At the DD-r2SCAN level, Mg on Zr's site in monoclinic ZrO2 [P21/c] (net spin 1 μB at charge +1 and 0 μB at charge 0) (remark: the same atoms are lower as another defect; such values missed their lab check) shows a vertical emission energy if radiative (electron capture at charge +1) of 3.31 eV.

At the r2SCAN+rVV10 level, a neutral Ca atom on Al's site in clean AlN(11-20) slab (cell area 1.07 nm²) (remark: includes a rearrangement of the surface; its k-points omit Γ, so the gap may be too wide) shows a calculated gap of the thin slab with its surface states (with Ca in the third atomic layer) of 0.29 eV and a calculated gap of the thin slab with its surface states (with Ca in the fourth atomic layer) of 0.32 eV.